Calculated properties

## unpassivated, adsorbate-free Si(001) surface, 2×1, neutral C atom on Si's site, 2.36 nm² surface cell
r2SCAN+rVV10 results
mean C–host bond length with C in the top atomic layer: 1.85 Å
mean distance from C in the second atomic layer to its bonded host neighbours: 1.98 Å
mean length of the C atom's bonds to the host (in the third atomic layer (between the dimer rows)): 2.02 Å
mean length of the C atom's bonds to the host (in the third atomic layer (under a dimer row)): 1.96 Å
mean length of the C atom's bonds to the host (in the fourth atomic layer (between the dimer rows)): 2.02 Å
mean length of the C atom's bonds to the host (in the fourth atomic layer (under a dimer row)): 1.98 Å